First-principles data

DFT (r2SCAN) gives a fluorine substitutional on nitrogen adjacent to a scandium substitutional on gallium (FN–ScGa) in gallium nitride (GaN) (Cs-symmetric defect, net charge +2) a length of the defect's F-Sc bond of 2.089 angstrom and a net spin magnetic moment of 0 Bohr magnetons.